{"formula": "OsO2", "sg": "I4/m", "case": "compare: structure", "xc": "LDA against the same structure", "LDA energy above the lower-energy polymorph in the trial report [meV per atom]": 126}
{"formula": "Ba9Mn2O9", "sg": "I4/mmm", "xc": "DFT (r2SCAN)", "D_calc [g/cc]": 5.87, "decomposition energy ΔEd (compound minus competing phases) [meV per atom]": 59, "crystal binding energy relative to isolated atoms [eV per atom]": 4.94, "N(EF) [per eV per atom]": 0.15}
{"formula": "RhSbO4", "sg": "Pnc2", "xc": "DFT (r2SCAN)", "calculated Eg^dir [eV]": 1.24}
{"formula": "GaFe₂Mn₄Ge", "sg": "P-4m2", "xc": "DFT (r2SCAN)", "magnetic moment [μ_B/atom]": 0.30}
{"formula": "LiMoO2", "sg": "C2/m", "xc": "DFT (r2SCAN)", "average volume per atom [Å³/atom]": 9.1}
{"formula": "MoNbS₂Br₂", "sg": "Imm2", "xc": "r²SCAN+rVV10", "maximum magnetic moment on an individual atom [μB]": 0.35, "net magnetization [T]": 0.00, "energy change from FM to the most stable non-FM ordering [meV per magnetic atom]": -3}
{"formula": "Fe₂CdS₄", "sg": "Pc", "xc": "DFT (r2SCAN)", "calculated band-gap energy [eV]": 1.10}
{"formula": "Mg₂SeS", "sg": "I-42d", "xc": "HSEsol", "average volume per atom [Å³/atom]": 24.1}
{"formula": "Ba2NiMnO6", "sg": "R-3m", "xc": "DFT (r2SCAN)", "D_calc [g/cc]": 6.36, "decomposition energy ΔEd (compound minus competing phases) [meV per atom]": 72, "crystal binding energy relative to isolated atoms [eV per atom]": 5.12, "N(EF) [per eV per atom]": 0.35}
{"formula": "TaEuCa₂O₆", "sg": "R-3", "xc": "DFT (r2SCAN)", "formation energy [eV per atom]": -3.24}
{"formula": "Ba(OH)2·H2O", "sg": "Pmc21", "xc": "r²SCAN+rVV10", "bulk modulus [GPa]": 43}
{"formula": "SiSBr₂", "sg": "P2₁/c", "xc": "hybrid DFT (HSE06)", "calculated Eg^dir [eV]": 5.08}
{"formula": "MgLi₂As₂", "sg": "P-42₁m", "xc": "HSEsol", "calculated band-gap energy [eV]": 0.00}
{"formula": "PdPoF4", "sg": "I4/mcm", "case": "no spin", "xc": "r²SCAN+rVV10", "average volume per atom [Å³/atom]": 15.1}
{"formula": "PbSO₄", "sg": "Pmn2₁", "xc": "r²SCAN+rVV10", "formation energy [eV per atom]": -1.59, "experimental value": "PbSO4 (Pnma): formation enthalpy -1.5864 eV/atom (single crystal, 298 K)"}
{"formula": "V₄LiO₈", "sg": "I-4m2", "case": "spin polarisation off", "xc": "DFT (r2SCAN)", "average volume per atom [Å³/atom]": 10.4}
{"formula": "SnMgCu₂S₄", "sg": "I-42m", "xc": "DFT (r2SCAN)", "magnetic moment [μ_B/atom]": 0.00}
{"formula": "Cr3Mn5As8", "sg": "C2/m", "xc": "DFT (r2SCAN)", "maximum magnetic moment on an individual atom [μB]": 3.79, "net magnetization [T]": 1.16, "abs(P(EF)) [%]": 19, "energy change from FM to the most stable non-FM ordering [meV per magnetic atom]": 23}
{"formula": "AuTbGe", "sg": "P6₃mc", "xc": "DFT-PBE", "formation energy [eV per atom]": -0.85}
{"formula": "Al₃InTe₆", "sg": "Cm", "xc": "DFT (r2SCAN)", "bulk modulus [GPa]": 16}
{"formula": "MoCs₂ICl₅", "sg": "C2", "xc": "r²SCAN+U+rVV10", "formation energy [eV per atom]": -1.61}
{"formula": "CsI", "sg": "Cmcm", "xc": "hybrid DFT (HSE06)", "magnetic moment [μ_B/atom]": 0.00}
{"formula": "Al₃IrSc₂", "sg": "P6₃/mmc", "xc": "DFT (r2SCAN)", "D_calc [g/cc]": 5.90, "crystal binding energy relative to isolated atoms [eV per atom]": 5.19, "N(EF) [per eV per atom]": 0.39}
{"formula": "MnRbCl₄", "sg": "R-3", "xc": "DFT-PBE", "average volume per atom [Å³/atom]": 29.9}